Calculated properties

Within optB88-vdW, a neutral silicon antisite on the germanium site (Si(Ge)) (site 3 of 4) in monoclinic ordered Ge0.8Si0.2 [C2/m] (30-atom host supercell, Si-rich regime) is found to have a formation energy of 0.11 eV.
A neutral tin antisite on the selenium site (Sn(Se)) (next to 1 In and 5 Sn) in tetragonal Sn3InSe4 [P4/mmm] (32 atoms per supercell, pure elements as reference) was studied in r²SCAN, where its formation energy equals 1.66 eV.